According to r²SCAN+rVV10, Nd2GeSe (No. 123) has a formation energy of -1.65 eV per atom. At the r²SCANh level, tetragonal β-bismuth oxide shows a formation energy of -1.24 eV per atom. Experiment gives Bi2O3 (P21/c) a formation enthalpy of -138 kcal/mol, or -1.2 eV/atom (298 K). At the r2SCAN meta-GGA level, VCuF4 (No. 14) shows a formation energy of -2.54 eV per atom. According to r²SCAN+rVV10, SnHfO3 (No. 160) has a formation energy of -2.76 eV per atom. At the r2SCAN meta-GGA level, In3ZnHo2 (No. 156) shows a formation energy of -0.54 eV per atom. According to r2SCAN meta-GGA, PdBeO2 (No. 131) has a formation energy of -1.70 eV per atom. At the r²SCAN+rVV10 level, GeSb2Te (No. 186) shows a formation energy of -0.02 eV per atom. At the r2SCAN meta-GGA level, Al4Fe3Si (No. 123) shows a formation energy of -0.23 eV per atom.